When Mg3ZnO4 in P-43m is calculated with r²SCAN, the unit-cell parameter a is 4.556 Å.
We ran vdW-DF3-opt2 on Br substituting for S (site 4 of 4) in monoclinic Pb2SnS2Se in Pm (site fraction 1/8) and found that its theoretical energy gap between occupied and unoccupied states is 0.000 eV.
We ran PET-OMat-S (machine-learned potential) on Ga substituting for Al in tetragonal Co2NiAl in P4/mmm (site fraction 1/8) and found that its substitutional energy is 0.56 eV.
We ran GGA-PBEsol on a (11-20)-oriented rhombohedral Au2SnSb surface in R3m (6.2 Å thick layer) and found that its work function is 4.53 eV.
We ran r2SCAN+SOC on a (010)-oriented monoclinic SnBiSe3 surface in P21/m (8.1 Å thick layer) and found that its E_vac − E_CBM is 4.13 eV.
We ran r²SCAN on a (11-20)-oriented rhombohedral CdZn4Se4Te surface in R3m (8.2 Å thick layer) and found that its surface energy σ is 0.27 J/m^2.
We ran GGA-PBEsol on Pb substituting for Ga in tetragonal LaIr2Ga2 in I4/mmm (site fraction 1/10) and found that its substitutional energy is 1.72 eV.
When Fe13Co2Pt in P4/mmm is calculated with PET-OMat-S (machine-learned potential), the incompressibility is 160 GPa.